r2SCAN molecular dynamics run on 4H-SiC(0001), with one H on each top Si atom, recoil ejection of SiH from the surface, kick 25° from the outward normal at a random open azimuth to the group SiH as a whole, which has 3 Si-C bonds to the surface and whose Si lies 1.49 Å below the highest atom, 0.98 nm² cell at 0 K, one trajectory after a recoil of 14.91 eV finished: F_restoring on SiH at t = 83.75 fs = 0.38 eV/Å, F_restoring on SiH at t = 103.76 fs = 0.06 eV/Å